clean strained-Si (001) surface (2×1, −3.0% in-plane strain), reaction PH3(g) → PH2* + H* (dissociative adsorption) at the two atoms of one dimer (bare Si and bare Si), 2.22 nm² cell; r2SCAN+rVV10; R(P-Si) in the transition-state geometry, new bond: 2.28 Å; R(H-Si) in the transition-state geometry, new bond: 2.01 Å; R(P-H) in the transition-state geometry, bond broken: 1.59 Å; lower bound on the size of the imaginary frequency along the reaction coordinate at the TS: 932 1/cm